Simulation summary

| crystal | system | theory | remark | isotropic ¹¹B hyperfine coupling constant [MHz] | dipolar hyperfine coupling T of ¹¹B (A∥ = a_iso + 2T) [MHz] |
|---|---|---|---|---|---|
| h-BN | defect pair of antisite N on the B sublattice and antisite N on the B sublattice, at the measured lattice, charge -1, spin 1/2, about C1 symmetry, nucleus: B with 3 N at 1.43 to 1.45 Å, 2.43 Å from the atom with the most spin | HSE06 | a lower, rearranged state exists; in a test radical the isotropic part was over 25% off the all-electron value | 17.1 | 2.10 |